Relaxed structures from a DFT study of interstitial O near the interface of amorphous ZrO2 on amorphous Al2O3

They can include metastable forms and reference structures, such as a clean host or a free molecule. Learned potentials proposed many of the starting structures, and made any amorphous part.

A periodic cell (Al52O159Zr40), relaxed in r2SCAN:
251
Lattice="11 0 0 0 11 0 0 0 23.5601" pbc="T T T"
O 0.703 4.527 0.092
Zr 0.014 6.559 0.133
Al 3.268 7.133 0.065
Zr 4.641 2.26 0.416
Zr 1.106 9.445 0.4
O 9.629 3.092 0.49
O 3.71 5.4 0.525
O 7.069 7.246 0.516
O 2.291 0.135 0.576
Zr 8.157 1.777 0.826
O 10.095 8.288 1.049
Zr 8.028 8.909 1.067
Zr 4.47 9.99 1.052
O 1.67 7.525 1.232
O 1.13 2.179 1.415
O 4.357 7.776 1.41
O 8.596 10.918 1.412
O 7.413 4.98 1.61
O 6.302 9.818 1.766
Zr 5.32 5.799 1.878
O 4.34 1.081 1.986
O 4.99 3.669 1.991
O 10.202 5.868 2.113
Zr 10.942 3.844 2.166
O 0.134 1.627 2.354
O 0.793 9.733 2.414
O 6.975 1.616 2.587
O 3.329 9.892 2.729
Zr 2.073 0.608 2.798
O 1.566 4.305 3.089
Zr 10.616 8.017 3.07
O 8.483 8.924 3.122
Zr 2.934 7.937 3.241
Zr 8.229 5.33 3.438
O 3.89 6.139 3.354
O 6.593 6.701 3.389
Zr 7.413 10.781 3.462
Zr 5.178 2.396 3.588
O 9.438 3.635 3.62
O 1.236 7.025 3.892
O 3.276 1.625 4.111
O 9.083 0.701 4.229
O 6.894 3.898 4.235
O 9.359 6.937 4.409
O 6.048 9.562 4.469
O 1.083 0.583 4.58
Zr 2.617 5.004 4.606
O 4.373 3.923 4.684
Zr 7.434 7.941 4.885
Zr 8.356 2.485 5.036
O 10.895 8.93 4.984
O 6.492 1.409 5.128
O 3.411 8.385 5.146
Zr 10.421 10.806 5.559
O 1.803 3.39 5.657
O 7.491 5.956 5.704
O 8.469 9.631 5.669
Zr 2.364 1.402 6.023
Zr 5.778 4.756 5.989
Zr 10.851 7.142 6.103
O 1.558 5.923 6.176
Zr 4.756 9.432 6.151
O 4.176 0.411 6.26
O 10.051 1.952 6.292
O 10.153 5.164 6.308
O 4.124 5.913 6.454
O 7.696 3.428 6.728
O 6.478 8.293 6.673
O 1.333 10.874 6.89
O 4.839 3.238 7.182
Zr 0.714 4.119 7.214
Zr 5.769 1.409 7.419
O 1.067 8.076 7.484
O 7.793 0.794 7.638
Zr 8.459 5.224 7.555
Zr 7.806 9.676 7.593
O 9.928 10.439 7.598
Zr 2.846 6.901 7.701
O 9.339 7.321 7.666
O 1.554 2.342 7.935
O 5.818 10.358 7.929
O 6.396 5.285 7.98
O 3.739 8.746 7.975
Zr 9.556 1.608 8.268
O 9.985 3.73 8.442
Zr 0.744 9.857 8.499
O 1.519 5.443 8.559
O 3.951 0.993 8.85
Zr 5.07 4.199 9.035
O 6.159 2.403 9.221
O 4.083 6.053 9.426
O 0.004 0.739 9.544
O 8.403 9.296 9.512
Zr 4.306 10.053 9.545
O 8.58 5.581 9.586
Zr 2.244 1.77 9.786
O 3.199 3.645 9.798
Zr 9.465 7.444 9.928
O 2.192 10.419 9.873
O 8.921 2.165 10.139
O 0.052 8.704 10.098
O 5.797 8.502 10.153
O 2.292 7.418 10.287
Zr 2.106 5.343 10.508
O 0.805 3.714 10.648
Zr 9.601 4.052 10.629
O 5.837 10.963 10.676
Zr 5.654 1.896 11.134
O 5.605 4.053 11.071
O 10.655 6.066 11.1
Zr 4.494 7.27 11.074
Zr 7.283 9.622 11.199
O 3.729 1.596 11.446
Zr 10.184 0.847 11.482
O 3.699 9.114 11.472
O 8.456 7.854 11.612
Zr 1.577 8.959 11.595
O 1.299 1.441 11.767
O 8.209 0.35 11.956
O 8.251 4.464 12.157
O 3.262 5.924 12.207
O 6.182 6.571 12.213
O 10.178 2.727 12.286
Al 6.529 4.839 12.287
O 10.953 10.112 12.318
Al 0.888 3.172 12.371
Al 2.757 1.228 12.91
Al 10.786 6.286 12.876
O 6.483 2.131 12.966
O 1.149 7.459 13.033
Al 7.56 7.356 13.133
O 0.7 4.789 13.205
O 6.966 9.109 13.177
O 2.127 10.476 13.402
Al 8.119 1.353 13.538
O 2.239 2.906 13.539
O 9.121 6.324 13.692
O 4.263 0.649 13.827
Al 2.768 6.599 13.809
O 9.82 0.748 13.875
O 6.628 4.641 14.052
Al 8.415 4.565 14.142
Al 0.332 10.686 14.069
O 3.565 8.198 14.15
Al 5.629 1.541 14.428
Al 3.592 10.021 14.429
O 8.653 2.835 14.476
O 7.037 0.476 14.737
O 4.396 5.881 14.671
Al 1.542 4.086 14.834
Al 6.865 9.705 14.846
O 6.786 7.326 14.914
O 0.866 1.205 15.078
Al 10.232 2.13 15.098
O 1.963 5.829 15.245
Al 4.922 7.548 15.193
Al 5.414 4.632 15.313
O 5.195 9.503 15.448
O 10.825 9.645 15.399
O 10.844 3.838 15.483
O 5.226 2.838 15.569
O 8.235 9.184 15.832
O 8.432 5.217 15.965
O 3.063 10.79 15.95
Al 8.207 7.315 16.09
Al 2.199 1.334 16.222
O 2.403 3.19 16.16
O 9.983 7.085 16.377
O 9.651 1.226 16.511
Al 9.331 10.424 16.54
Al 10.245 5.192 16.596
Al 0.062 8.454 16.68
O 4.327 7.377 16.859
Al 2.266 6.254 16.983
O 5.859 4.894 17.067
Al 4.361 10.304 17.165
Al 5.506 2.423 17.334
O 1.637 7.925 17.326
O 5.287 0.752 17.417
O 7.252 2.851 17.544
Al 7.649 4.66 17.503
O 0.715 5.515 17.523
O 7.359 7.165 17.676
Al 8.518 1.661 17.756
O 10.345 9.684 17.812
O 8.031 10.981 17.814
O 2.479 1.548 17.931
Al 2.534 3.392 17.948
Al 5.617 7.635 18.008
O 9.574 4.373 18.095
O 3.195 5.178 18.061
O 5.559 9.361 18.202
O 2.992 10.072 18.384
O 4.398 3.165 18.592
Al 4.903 4.984 18.637
Al 2.145 8.658 18.862
Al 6.917 10.226 18.909
O 1.143 3.555 19.097
Al 0.133 5.068 19.199
O 7.608 5.115 19.246
O 9.142 2.062 19.329
Al 2.68 0.501 19.434
O 5.308 6.587 19.364
Al 10.686 10.367 19.41
Al 8.008 6.949 19.454
O 9.744 6.845 19.636
O 0.847 0.625 19.708
O 7.676 8.831 19.708
Al 8.806 3.843 19.771
O 0.692 8.987 19.831
O 1.134 6.252 20.131
O 3.062 7.927 20.148
O 6.7 0.423 20.275
Al 0.962 2.307 20.318
O 5.343 4.429 20.45
O 2.718 1.998 20.466
Al 3.964 3.206 20.57
Al 0.011 7.552 20.582
O 9.443 10.777 20.563
Al 8.263 1.278 20.72
O 10.243 4.272 20.724
O 3.734 10.639 20.759
Al 2.696 6.319 20.976
O 7.836 3.043 21.058
Al 5.705 6.076 21.184
O 7.261 6.942 21.18
O 2.972 4.537 21.301
Al 5.267 0.283 21.441
Al 7.239 8.679 21.413
Al 3.955 8.88 21.384
O 5.062 2.216 21.579
O 5.656 9.366 21.692
Al 6.371 3.457 21.841
O 4.316 6.959 21.936
O 0.414 2.407 22.018
O 0.028 8.069 22.286
Al 9.521 10.61 22.312
O 8.468 1.002 22.491
Al 10.328 3.858 22.527
O 6.349 5.059 22.608
O 1.934 6.363 22.616
O 8.39 9.284 22.6
O 9.375 5.5 22.946
O 3.09 8.93 23.035
O 0.084 10.961 23.02
Al 2.464 4.548 23.068
O 5.073 0.351 23.222
Al 1.333 1.462 23.267
O 2.772 2.754 23.319
O 6.59 2.681 23.5
Al 7.713 5.697 23.538

A periodic cell (Al52O159Zr40), relaxed in r2SCAN:
251
Lattice="11 0 0 0 11 0 0 0 23.5601" pbc="T T T"
O 0.712 4.489 0.141
Al 3.305 7.129 0.067
Zr 0.033 6.533 0.176
Zr 1.141 9.454 0.338
Zr 4.646 2.253 0.413
O 9.587 3.083 0.492
O 3.747 5.404 0.543
O 7.002 7.137 0.506
O 2.342 0.127 0.565
Zr 8.144 1.759 0.787
O 8.841 10.748 0.871
Zr 4.511 9.995 1.044
O 10.053 8.211 1.072
Zr 7.966 8.755 1.082
O 1.675 7.539 1.261
O 4.397 7.787 1.404
O 0.89 1.931 1.636
O 7.458 4.926 1.598
O 6.407 9.899 1.72
Zr 5.365 5.773 1.867
O 4.314 1.075 1.978
O 5.014 3.667 1.998
O 9.187 0.4 2.131
O 10.217 5.806 2.121
Zr 0.014 3.769 2.167
O 0.801 9.778 2.371
O 6.892 1.534 2.541
O 3.372 9.871 2.715
Zr 2.102 0.588 2.752
O 1.625 4.314 3.068
Zr 10.665 8.063 3.056
O 8.494 8.997 3.101
Zr 2.978 7.93 3.228
O 6.697 6.72 3.327
Zr 8.318 5.328 3.388
O 3.955 6.148 3.364
Zr 5.189 2.376 3.582
O 9.524 3.59 3.613
Zr 7.434 10.832 3.581
O 1.261 7.049 3.895
O 3.313 1.587 4.119
O 6.969 3.922 4.235
O 9.036 0.777 4.444
O 9.393 6.974 4.386
O 0.994 0.742 4.472
O 6.053 9.569 4.474
Zr 2.659 5.012 4.609
O 4.411 3.922 4.686
Zr 7.456 7.944 4.875
O 10.935 8.97 4.968
O 6.494 1.452 5.139
Zr 8.399 2.574 5.12
O 3.432 8.399 5.14
O 1.823 3.405 5.636
Zr 10.465 10.816 5.566
O 7.499 5.994 5.713
O 8.501 9.612 5.664
Zr 2.36 1.424 5.98
Zr 5.804 4.767 5.99
Zr 10.869 7.145 6.08
O 1.552 5.917 6.162
Zr 4.76 9.443 6.165
O 4.169 0.423 6.297
O 10.134 5.174 6.295
O 10.145 2.106 6.367
O 4.122 5.917 6.434
O 6.496 8.319 6.67
O 7.673 3.477 6.781
O 1.328 10.87 6.797
O 4.851 3.264 7.192
Zr 0.69 4.097 7.186
Zr 5.773 1.433 7.428
O 1.081 8.096 7.46
O 7.819 0.827 7.586
Zr 8.459 5.282 7.581
Zr 7.822 9.7 7.585
O 9.949 10.474 7.598
Zr 2.845 6.902 7.691
O 9.364 7.332 7.669
O 1.605 2.347 7.923
O 5.844 10.38 7.941
O 6.391 5.337 7.984
O 3.749 8.752 7.974
Zr 9.566 1.641 8.282
O 9.984 3.781 8.479
O 1.519 5.435 8.539
Zr 0.77 9.881 8.482
O 4 1.022 8.894
Zr 5.086 4.224 9.036
O 6.191 2.429 9.222
O 4.08 6.071 9.418
O 0.03 0.766 9.535
O 8.402 9.308 9.503
Zr 4.325 10.065 9.549
O 8.567 5.62 9.609
Zr 2.258 1.792 9.793
O 3.217 3.661 9.8
O 2.21 10.444 9.845
Zr 9.475 7.468 9.931
O 8.939 2.178 10.149
O 0.066 8.738 10.065
O 5.8 8.514 10.158
O 2.284 7.429 10.277
Zr 2.109 5.353 10.488
Zr 9.608 4.075 10.64
O 0.821 3.721 10.653
O 5.839 10.971 10.7
Zr 5.635 1.911 11.121
O 5.606 4.069 11.073
O 10.664 6.082 11.1
Zr 4.493 7.28 11.075
Zr 7.292 9.634 11.204
Zr 10.197 0.863 11.483
O 3.718 1.615 11.467
O 3.695 9.125 11.464
O 8.473 7.873 11.618
Zr 1.577 8.962 11.593
O 1.298 1.448 11.776
O 8.223 0.353 11.949
O 8.252 4.475 12.162
O 3.258 5.933 12.195
O 6.186 6.583 12.21
O 10.185 2.745 12.289
Al 6.53 4.851 12.291
O 10.953 10.111 12.31
Al 0.896 3.186 12.379
Al 2.748 1.23 12.926
Al 10.788 6.295 12.881
O 6.475 2.121 12.952
O 1.148 7.47 13.031
Al 7.565 7.364 13.133
O 0.701 4.8 13.214
O 6.968 9.115 13.177
O 2.121 10.468 13.402
Al 8.115 1.348 13.532
O 2.238 2.913 13.552
O 9.121 6.332 13.696
O 4.252 0.644 13.836
Al 2.765 6.59 13.808
O 9.824 0.749 13.86
O 6.626 4.637 14.052
Al 8.414 4.564 14.145
O 3.564 8.19 14.139
Al 0.326 10.676 14.07
Al 5.625 1.535 14.419
Al 3.587 10.012 14.431
O 8.649 2.831 14.469
O 7.033 0.472 14.73
O 4.392 5.87 14.655
Al 1.539 4.084 14.849
O 6.783 7.322 14.907
Al 6.86 9.702 14.85
O 0.864 1.198 15.072
Al 10.229 2.126 15.09
Al 4.918 7.538 15.183
Al 5.404 4.622 15.307
O 1.962 5.826 15.254
O 5.188 9.493 15.442
O 10.822 9.642 15.411
O 10.838 3.833 15.485
O 5.221 2.828 15.562
O 8.234 9.176 15.83
O 8.431 5.21 15.965
O 3.047 10.772 15.954
Al 8.207 7.307 16.085
Al 2.185 1.32 16.23
O 2.391 3.178 16.174
O 9.981 7.078 16.391
O 9.644 1.214 16.495
Al 9.331 10.414 16.549
Al 10.244 5.184 16.608
Al 0.056 8.452 16.701
O 4.314 7.354 16.846
Al 2.264 6.245 16.995
O 5.847 4.885 17.06
Al 4.337 10.294 17.172
Al 5.496 2.408 17.329
O 1.626 7.912 17.343
O 5.277 0.735 17.411
O 7.244 2.842 17.537
Al 7.635 4.653 17.496
O 0.713 5.497 17.541
Al 8.513 1.651 17.739
O 7.35 7.151 17.664
O 10.341 9.687 17.835
O 8.017 10.973 17.799
O 2.455 1.527 17.939
Al 2.517 3.371 17.966
Al 5.608 7.616 17.994
O 9.572 4.353 18.096
O 3.181 5.165 18.077
O 5.537 9.341 18.19
O 2.972 10.059 18.395
O 4.386 3.146 18.581
Al 4.89 4.968 18.633
Al 2.126 8.647 18.881
Al 6.895 10.215 18.882
O 1.142 3.534 19.135
Al 0.131 5.043 19.219
O 7.604 5.108 19.235
O 9.153 2.026 19.309
Al 2.656 0.488 19.449
O 5.299 6.576 19.353
Al 8.006 6.938 19.443
Al 10.663 10.354 19.46
O 0.83 0.614 19.746
O 9.738 6.828 19.654
O 7.666 8.823 19.678
Al 8.797 3.816 19.752
O 0.675 8.966 19.853
O 6.677 0.403 20.247
O 1.116 6.22 20.177
O 3.044 7.901 20.159
Al 0.961 2.29 20.381
O 5.317 4.42 20.433
O 2.718 1.984 20.471
Al 3.949 3.196 20.573
Al 0 7.533 20.613
O 9.425 10.74 20.628
Al 8.252 1.246 20.68
O 10.226 4.223 20.732
O 3.726 10.621 20.759
O 7.784 3.014 20.98
Al 2.688 6.294 21.001
Al 5.706 6.064 21.163
O 7.254 6.939 21.16
O 2.967 4.513 21.34
Al 5.26 0.271 21.43
Al 7.234 8.678 21.382
Al 3.954 8.866 21.371
O 5.043 2.205 21.585
O 5.649 9.353 21.682
Al 6.359 3.433 21.815
O 4.318 6.94 21.934
O 0.435 2.411 22.092
O 0.057 8.047 22.32
O 8.42 1.048 22.436
Al 9.47 10.623 22.425
Al 10.332 3.84 22.539
O 6.363 5.035 22.567
O 8.345 9.232 22.619
O 1.949 6.337 22.66
O 9.397 5.486 22.941
O 3.109 8.916 23.031
O 0.114 10.946 22.997
Al 2.479 4.536 23.11
O 5.106 0.348 23.216
O 2.765 2.766 23.419
Al 1.282 1.509 23.458
O 6.584 2.713 23.497
Al 7.727 5.619 23.513

A periodic cell (Al52O159Zr40, charge +1, net moment 1 μB), relaxed in r2SCAN:
251
Lattice="11 0 0 0 11 0 0 0 23.5601" pbc="T T T"
O 0.723 4.525 0.124
Al 3.313 7.145 0.053
Zr 0.042 6.569 0.156
Zr 4.618 2.269 0.39
Zr 1.156 9.463 0.368
O 9.591 3.18 0.473
O 3.746 5.417 0.529
O 2.338 0.156 0.564
O 7.052 7.144 0.551
Zr 8.103 1.921 0.796
Zr 4.525 9.999 1.016
O 10.086 8.28 1.077
Zr 7.996 8.745 1.107
O 1.7 7.542 1.244
O 8.805 10.94 1.288
O 4.421 7.794 1.386
O 0.922 1.979 1.646
O 7.469 4.898 1.593
O 6.438 9.92 1.702
O 9.752 0.662 1.902
Zr 5.353 5.778 1.863
O 4.369 1.087 1.973
O 5.016 3.667 1.974
O 10.228 5.859 2.115
Zr 0.026 3.814 2.154
O 0.863 9.743 2.412
O 7.018 1.551 2.554
O 3.412 9.887 2.692
Zr 2.119 0.593 2.763
O 1.624 4.342 3.071
Zr 10.675 8.025 3.077
O 8.484 9.004 3.115
Zr 2.98 7.948 3.218
O 6.694 6.707 3.323
Zr 8.297 5.308 3.408
O 3.954 6.158 3.355
Zr 5.2 2.389 3.56
O 9.51 3.579 3.577
Zr 7.309 10.75 3.627
O 1.274 7.037 3.885
O 3.327 1.578 4.116
O 9.043 0.694 4.238
O 6.933 3.878 4.207
O 9.375 6.952 4.388
O 0.991 0.734 4.456
O 5.976 9.479 4.457
Zr 2.657 5.028 4.619
O 4.398 3.909 4.666
Zr 7.443 7.902 4.893
Zr 8.369 2.483 5.021
O 10.882 8.94 4.98
O 6.496 1.342 5.073
O 3.386 8.395 5.139
Zr 10.421 10.82 5.53
O 1.82 3.404 5.636
O 8.398 9.673 5.625
O 7.497 5.939 5.68
Zr 2.346 1.408 5.977
Zr 5.79 4.727 5.99
Zr 10.853 7.141 6.107
O 1.559 5.922 6.177
Zr 4.721 9.405 6.193
O 4.148 0.386 6.293
O 10.041 1.957 6.281
O 10.156 5.158 6.289
O 4.12 5.896 6.44
O 7.687 3.423 6.707
O 6.48 8.276 6.67
O 1.297 10.858 6.778
O 4.844 3.229 7.184
Zr 0.717 4.106 7.205
Zr 5.727 1.39 7.479
Zr 8.466 5.215 7.546
O 1.069 8.08 7.477
O 7.764 0.79 7.64
O 9.331 7.324 7.629
Zr 7.793 9.673 7.589
O 9.913 10.437 7.566
Zr 2.833 6.883 7.713
O 1.575 2.319 7.906
O 5.81 10.327 7.948
O 6.4 5.279 7.967
O 3.727 8.729 7.986
Zr 9.53 1.606 8.26
O 9.982 3.724 8.424
Zr 0.742 9.877 8.47
O 1.513 5.425 8.555
O 3.983 0.997 8.875
Zr 5.073 4.206 9.041
O 6.163 2.411 9.237
O 4.084 6.053 9.426
O 10.993 0.74 9.518
O 8.391 9.289 9.502
O 8.588 5.586 9.567
Zr 4.305 10.045 9.568
Zr 2.24 1.781 9.789
O 3.198 3.645 9.787
O 2.189 10.434 9.836
Zr 9.462 7.447 9.925
O 8.916 2.167 10.129
O 0.049 8.722 10.057
O 5.789 8.502 10.166
O 2.273 7.405 10.271
Zr 2.095 5.342 10.517
O 0.804 3.701 10.638
Zr 9.594 4.049 10.629
O 5.83 10.962 10.694
Zr 5.632 1.898 11.145
O 5.591 4.058 11.077
O 10.657 6.069 11.092
Zr 4.492 7.261 11.082
Zr 7.284 9.623 11.205
O 3.708 1.596 11.447
Zr 10.18 0.844 11.475
O 3.676 9.107 11.46
O 8.462 7.851 11.609
Zr 1.558 8.95 11.585
O 1.288 1.434 11.759
O 8.208 0.35 11.951
O 8.247 4.465 12.147
O 3.256 5.923 12.205
O 6.181 6.571 12.214
O 10.17 2.725 12.275
Al 6.526 4.836 12.293
O 10.945 10.105 12.309
Al 0.881 3.166 12.37
Al 2.744 1.22 12.916
Al 10.782 6.284 12.873
O 6.477 2.132 12.964
O 1.144 7.461 13.022
Al 7.562 7.353 13.137
O 0.701 4.788 13.192
O 6.973 9.107 13.178
O 2.118 10.47 13.404
Al 8.117 1.351 13.537
O 2.228 2.899 13.539
O 9.119 6.318 13.691
O 4.261 0.645 13.817
Al 2.769 6.596 13.813
O 9.82 0.748 13.866
O 6.628 4.637 14.056
O 3.567 8.195 14.144
Al 0.325 10.68 14.07
Al 8.414 4.565 14.155
Al 5.625 1.537 14.427
Al 3.59 10.019 14.433
O 8.651 2.833 14.472
O 7.033 0.474 14.734
O 4.393 5.874 14.669
Al 1.536 4.085 14.835
O 6.787 7.325 14.916
Al 6.863 9.703 14.851
O 0.861 1.202 15.077
Al 10.229 2.128 15.098
O 1.955 5.83 15.244
Al 4.921 7.544 15.192
Al 5.411 4.625 15.318
O 10.818 9.646 15.407
O 10.836 3.842 15.478
O 5.192 9.501 15.45
O 5.227 2.826 15.581
O 8.231 9.185 15.841
O 8.428 5.214 15.976
O 3.071 10.802 15.953
Al 8.206 7.319 16.098
Al 2.188 1.334 16.227
O 2.392 3.191 16.165
O 9.98 7.083 16.389
O 9.648 1.23 16.513
Al 10.242 5.189 16.605
Al 9.327 10.428 16.55
Al 0.054 8.457 16.691
O 4.321 7.368 16.856
Al 2.26 6.253 16.985
O 5.855 4.896 17.071
Al 4.351 10.307 17.178
Al 5.505 2.415 17.349
O 1.627 7.92 17.334
O 5.294 0.742 17.468
Al 7.644 4.666 17.517
O 0.715 5.501 17.533
O 7.248 2.855 17.566
O 7.357 7.167 17.685
Al 8.522 1.667 17.765
O 10.342 9.692 17.826
O 8.028 10.989 17.816
O 2.463 1.547 17.937
Al 2.514 3.389 17.956
Al 5.613 7.632 18.003
O 9.574 4.366 18.107
O 3.183 5.179 18.07
O 5.543 9.354 18.21
O 2.974 10.075 18.387
O 4.386 3.166 18.595
Al 4.889 4.988 18.628
Al 2.133 8.659 18.867
Al 6.895 10.246 18.895
O 1.149 3.547 19.136
Al 0.141 5.057 19.21
O 9.142 2.048 19.345
O 7.614 5.124 19.264
Al 2.663 0.505 19.44
O 5.302 6.589 19.362
Al 10.676 10.37 19.431
Al 8.012 6.967 19.459
O 0.834 0.629 19.741
O 9.742 6.858 19.657
O 7.675 8.862 19.706
Al 8.808 3.836 19.774
O 0.687 8.99 19.846
O 1.125 6.244 20.158
O 3.055 7.925 20.151
O 6.701 0.426 20.285
Al 0.967 2.303 20.379
O 5.335 4.436 20.44
O 2.72 1.993 20.48
Al 3.95 3.21 20.554
Al 0.012 7.555 20.601
O 9.438 10.768 20.608
Al 8.264 1.274 20.739
O 10.248 4.256 20.73
O 3.743 10.636 20.748
Al 2.697 6.318 20.98
O 7.835 3.038 21.066
Al 5.716 6.096 21.163
O 7.261 6.978 21.18
O 2.976 4.536 21.323
Al 5.263 0.297 21.428
Al 7.24 8.714 21.408
Al 3.962 8.886 21.366
O 5.047 2.227 21.574
O 5.654 9.376 21.719
Al 6.347 3.483 21.786
O 4.325 6.965 21.932
O 0.42 2.41 22.093
O 0.051 8.088 22.31
Al 9.51 10.598 22.351
O 8.45 1 22.534
Al 10.348 3.881 22.521
O 6.371 5.074 22.573
O 1.954 6.368 22.636
O 8.348 9.288 22.676
O 9.411 5.542 22.925
O 3.118 8.943 23.032
Al 2.481 4.566 23.087
O 0.055 10.946 23.09
O 5.104 0.379 23.211
O 2.751 2.791 23.402
Al 1.279 1.543 23.47
O 6.56 2.756 23.473
Al 7.747 5.624 23.521
